r2SCAN run on Ca2S5O (space group C2, no. 5) finished: average volume per atom = 21.6 Å3/atom